First-principles data

| formula | symmetry | case | theory | remark | result | experiment |
|---|---|---|---|---|---|---|
| lithium iodide (LiI) | Fm-3m, no. 225 | (1 1 0) facet, 8.4 Å film | r2SCAN+rVV10 | - | IP 6.17 eV | LiI (Fm-3m): ionisation energy = 7.3 eV (photoemission threshold) |
| Cu<sub>2</sub>TeBr<sub>6</sub> | R-3, no. 148 | neutral bromine-site vacancy (VBr), 36-atom cell, from the pure elements | SevenNet-0+D3(BJ) (machine-learned potential) | - | E<sub>form</sub> 1.47 eV | - |
| RuNiLaGe<sub>2</sub> | F222, no. 22 | - | BEEF-vdW | - | mean density of states in a window of roughly ±0.4 eV centred on E<sub>F</sub> 0.700 states/eV per atom | - |
| B4PAs2Sb | R3m | - | r2SCAN | - | harmonic mean of the directional hole effective masses 0.267 mₑ | - |
| MgCu2SiS2Se2 | Fmm2 | - | optPBE-vdW | - | Debye temperature from elastic constants 306.8 K | - |
| ZnRh<sub>2</sub>Y<sub>3</sub>Mg<sub>3</sub>(10-10) surface | P-62m, no. 189 | 6.4 Å film | SOGGA | doubtful | mean density of states in a window of roughly ±0.2 eV centred on E<sub>F</sub> 0.756 states/eV per atom | - |
| Cr<sub>4</sub>GeSe<sub>8</sub> | F-43m, no. 216 | neutral selenium-on-chromium antisite (SeCr), 26-atom cell, from the pure elements | LDA | doubtful: it includes the strain energy of another functional's geometry | E<sub>form</sub> 1.47 eV | - |
| Zr<sub>3</sub>S<sub>2</sub>Se<sub>3</sub>Te | Cm, no. 8 | - | rev-vdW-DF2 | - | E<sub>form</sub> -1.39 eV/atom | - |
| ordered Hf<sub>0.5</sub>Zr<sub>0.5</sub>Se<sub>1.5</sub>Te<sub>0.5</sub> | C2/m, no. 12 | - | LDA | - | theoretical energy of the lowest unoccupied state relative to the highest occupied state 0.000 eV | - |
| ordered InSbS<sub>1.5</sub>Te<sub>1.5</sub> | R3m, no. 160 | zinc-on-indium substitution (ZnIn) (next to 6 S), 12.5% Zn | HSE06+D3(BJ) | - | theoretical energy of the lowest unoccupied state relative to the highest occupied state 0.000 eV | - |
| Cu<sub>3</sub>Ag<sub>2</sub>Co<sub>2</sub> | C2/m, no. 12 | - | PBEsol | - | minimum nearest-neighbour distance 2.279 Å | - |
| ordered AcOBr<sub>0.25</sub>Cl<sub>0.75</sub> | I4mm, no. 107 | - | r2SCAN | - | calculated density 7.264 g/cc; average nearest-neighbor distance ⟨d<sub>NN</sub>⟩ 2.755 Å; lattice constant a 6.041 Å; unit-cell edge length c 14.51 Å; average nearest-neighbor distance around Br (CN = 18) 3.660 Å; average nearest-neighbor distance around Cl (CN = 18) 3.643 Å | - |
| MgPSe3 | - | Bi substituting for Se in a sheet, 1 in 24 | HSE06 | - | theoretical largest gap near E<sub>F</sub> 1.254 eV; theoretical energy of the lowest unoccupied state relative to the highest occupied state 1.254 eV; cell spin magnetic moment 1 μ_B; maximum atom-resolved spin moment 0.273 μ_B | - |
| ordered Cd<sub>0.75</sub>Zn<sub>0.25</sub>S<sub>0.5</sub>Te<sub>0.5</sub>(11-20) surface | P3m1, no. 156 | 10.7 Å film | N12-SX | - | theoretical band gap 2.19 eV | - |
| In<sub>3</sub>Te<sub>2</sub> | C2/m, no. 12 | - | PBEsol | - | lattice constant a 7.494 Å; b lattice parameter 4.346 Å; unit-cell edge length c 9.465 Å; calculated density 6.695 g/cc; average nearest-neighbor distance ⟨d<sub>NN</sub>⟩ 3.057 Å; average nearest-neighbor distance around Te (CN = 6) 3.089 Å | - |
| Ni<sub>4</sub>Pt<sub>4</sub>Fe(1 1 0) surface | I4/mmm, no. 139 | 11.1 Å film | WC | doubtful: it includes the strain energy of another functional's geometry | surface energy per unit area 2.35 J/m2 | - |
| BeZnS2 | Cm | (010) surface, 9.0 Å film | HSE06 | - | average nearest-neighbor distance ⟨d<sub>NN</sub>⟩ 2.128 Å; slab thickness between the outermost nuclei 7.632 Å; minimum nearest-neighbour distance 2.016 Å | - |
| ZrTeS<sub>4</sub> | - | neutral tellurium-site vacancy (VTe) in a sheet, 36-atom cell | PBEsol | doubtful | work function φ 6.35 eV | - |
| D024 TiPt3 | P63/mmc | Bi substituting for Ti (site 2 of 2), 1 in 12 | PBEsol | - | ΔE<sub>sub</sub> 3.79 eV | - |
| AgPd(11-20) surface | P-6m2, no. 187 | 4.2 Å film | PBEsol | - | work function φ 4.61 eV | - |
| ordered Sc<sub>0.4</sub>Ga<sub>0.2</sub>Al<sub>0.4</sub>N | R-3m, no. 166 | germanium-on-gallium substitution (GeGa), 1 in 4 | r2SCAN | - | theoretical largest gap near E<sub>F</sub> 1.547 eV; theoretical energy of the lowest unoccupied state relative to the highest occupied state 0.000 eV | - |
| rocksalt indium(II) telluride | - | gold-on-indium substitution (AuIn), 1 in 16 | PBEsol | - | mean density of states in a window of roughly ±0.4 eV centred on E<sub>F</sub> 0.393 states/eV per atom | - |
| ordered Mn<sub>2</sub>Ga<sub>0.5</sub>Al<sub>2.5</sub>(1 0 0) surface | C2/m, no. 12 | 11.8 Å film | TASK | - | work function φ 4.44 eV | - |
| Ir<sub>5</sub>Ti<sub>4</sub>Sc(1 1 0) surface | P4/mmm, no. 123 | 8.3 Å film | HSEsol | - | work function φ 4.51 eV | - |